Simulation summary

RbBiSTe (space group No. 160)
functional: hybrid DFT (HSE06)
calculated band gap: 1.95 eV